Simulation summary

compound  system  theory  remark  Zn 2p3/2 core ionization energy (relative to the vacuum level of the surface with no adsorbate, calibrated using one experimental peak) [eV]
amorphous InGaZnO4 surface with OH at an areal density of 6.9 nm⁻²  surface Zn atom (bonded to H and 3 O; 3.4 Å below the adsorbate-free surface's top heavy atom) beside intact adsorbed SiHCl3, at a coverage of 0.86/nm²  PBEsol ΔSCF on r2SCAN+rVV10 geometries  its lab check passed, but had no case like this; one small patch, and a learned potential made the glass; the surface is metastable, as it has a lower form; its calibration, in a metal, may not carry over; at best metastable, as a reacted form is lower; a bond of the surface opens  1025.98